First-principles data

1. Ca₂Cu₃AlSi₄ (space group P4̄m2): r²SCAN Bader partial charge averaged over Ca sites 1.38 e, Bader partial charge averaged over Cu sites -0.46 e, Bader partial charge averaged over Al sites 1.86 e, Bader partial charge averaged over Si sites -0.81 e
2. Y₉Al₅S₂₁ (space group R3): r²SCAN Bader partial charge averaged over Y sites 2.06 e, Bader partial charge averaged over Al sites 2.36 e, Bader partial charge averaged over S sites -1.45 e
3. Pt₅SiAs (space group P4/mmm): r²SCAN Bader partial charge averaged over Pt sites -0.45 e, Bader partial charge averaged over Si sites 1.79 e, Bader partial charge averaged over As sites 0.47 e
4. Sr₃Ca₁₃ (space group Amm2): r²SCAN Bader partial charge averaged over Sr sites 0.79 e, Bader partial charge averaged over Ca sites -0.18 e
5. C₁₀H₈F₃LiN₄O (space group P1̄): r2SCAN+rVV10 Bader partial charge averaged over Li sites 0.91 e, Bader partial charge averaged over C sites 0.71 e, Bader partial charge averaged over O sites -1.15 e, Bader partial charge averaged over N sites -1.27 e, Bader partial charge averaged over H sites 0.03 e, Bader partial charge averaged over F sites -0.68 e
6. Ba₂Pt₆SnSi (space group C2/m): r²SCAN Bader partial charge averaged over Ba sites 1.39 e, Bader partial charge averaged over Pt sites -0.79 e, Bader partial charge averaged over Sn sites 0.66 e, Bader partial charge averaged over Si sites 1.32 e
7. Cs₃AsO₃ (space group P2₁3): r2SCAN+rVV10 Bader partial charge averaged over Cs sites 0.82 e, Bader partial charge averaged over As sites 1.55 e, Bader partial charge averaged over O sites -1.34 e
8. Ba2ThS6 (space group P42/nmc): r2SCAN+rVV10 Bader partial charge averaged over Ba sites 1.52 e, Bader partial charge averaged over Th sites 2.33 e, Bader partial charge averaged over S sites -0.89 e